Computed values

The (101) facet of Sn4PtIr [P4/mmm, no. 123] (film 14.8 angstroms in thickness) was studied in r2SCAN+rVV10, where its surface formation energy equals 0.9 J/m².

The (100) surface of Nb3Ru4Cu [I4/mmm] (4.4 Å film) was studied in DFT-r2SCAN, where its surface formation energy equals 2.3 J/m².

Within rVV10, the (110) facet of Pd2ZrMg [Fm-3m, no. 225] (film 6.9 angstroms in thickness) (remark: doubtful: it includes the strain energy of another functional's geometry) is found to have a surface formation energy of 1.5 J/m².

The (110) facet of Ag2NaCl3 [I4/mmm, no. 139] (film 11.0 angstroms in thickness) was studied in MACE-MPA-0 (machine-learned potential), where its surface formation energy equals 0.1 J/m².

Within DFT (LDA), the (110) surface of CaY2Au2CuIn3 [Amm2] (5.4 Å film) (remark: doubtful: it includes the strain energy of another functional's geometry) is found to have a surface formation energy of 1.5 J/m².

Within MACE-MPA-0 (machine-learned potential), the (101) surface of TaCu5 [P4/mmm] (5.2 Å film) is found to have a surface formation energy of 1.5 J/m².

Within DFT (LDA), the (10-10) facet of wurtzite CdTe (film 4.0 angstroms in thickness) (remark: doubtful: it includes the strain energy of another functional's geometry) is found to have a surface formation energy of 0.3 J/m².

Within DFT (LDA), the (010) facet of HfO2 [C2/m, no. 12] (film 11.8 angstroms in thickness) (remark: doubtful: it includes the strain energy of another functional's geometry) is found to have a surface formation energy of 1.8 J/m².